Simulation summary

| Formula | Space group | System | Theory | Result | experiment |
|---|---|---|---|---|---|
| CHf | Fm-3m, no. 225 | lattice fixed to that of TiC | DFT-PBEsol | ⟨d_NN⟩ 2.149 Å; mean distance d_avg of the 6 nearest atoms from the Hf site 2.149 Å | - |
| δ-HfN | - | under uniaxial strain of -3% in the [001] direction | LAK | calculated band gap 0.00 eV | unstrained HfN (Fm-3m): band gap 0 eV (a metal, no gap) |
| HfZrO4 | P21/m | -1.2% biaxial strain in the (010) plane | PET-OMat-S (machine-learned potential) | average volume per atom 11.2 Å3/atom | - |
| CoPd | Pm-3m | - | RPBE | net spin moment 1.13 μB per atom | CoPd (Fm-3m): saturation moment per atom 1.16 μB (extrapolated to 0 K and infinite field, magnetic induction) |
| GeHfO4 | P-4m2, no. 115 | - | vdW-DF-C09 | m_e* 0.25 m₀ | - |
| CoFePt6 | I4/mmm | - | MACE-MPA-0 (machine-learned potential) | Debye temperature from elastic wave velocities 314.2 K | - |
| Al2FeMnSn2 | P-4m2, no. 115 | -3.6% biaxial strain in (001), no Poisson relaxation | MACE-MPA-0 (machine-learned potential) | total energy per atom referenced to zero strain 25.47 meV per atom; ⟨σ_∥⟩ (tension positive) -7.287 GPa | - |
| anatase (O2Ti) | - | -1.5% (100) biaxial strain | DFT-PBEsol | hole conductivity effective mass (directional harmonic mean) 1.392 m₀; total energy per atom referenced to zero strain 5.128 meV per atom; ⟨σ_∥⟩ (tension positive) -4.905 GPa | unstrained O2Ti (anatase, I41/amd): hole mass 0.8 m_e (298 K) |
| BiRbTe2 | P6_3/mmc, no. 194 | - | DFT-PBE | m_e* 0.15 m₀ | - |
| KLaZr2O6 | P4/mmm | on the lattice of KLaTi2O6 | vdW-DF | calculated band gap 3.19 eV | - |
| InAlN2 | P3m1 | at 6 GPa | PBE+D3(BJ) | lowest ω_opt(Γ) (< 0 if imaginary) 137.5 1/cm | - |
| BC2Hf2Zr | P3m1, no. 156 | under uniaxial strain of +2% in the [0001] direction | DFT (LDA) | density of states within about 0.2 eV of the Fermi energy 0.232 states/eV per atom | - |
| tetragonal Mo5Si3 | - | - | DFT-r2SCAN | density of states within about 0.4 eV of the Fermi energy 0.595 states/eV per atom | - |
| F12MnNi3Rb4 | R-3m, no. 166 | - | DFT-r2SCAN | calculated band gap on the k-point mesh, which may exceed the true gap (0 if below 0.1 eV) 2.76 eV | - |
| antifluorite Be2C | - | - | DFT-r2SCAN | calculated lowest direct bandgap 4.616 eV | - |
| HfTiSi2 | Cmmm | - | DFT-r2SCAN | average volume per atom 15.9 Å3/atom | - |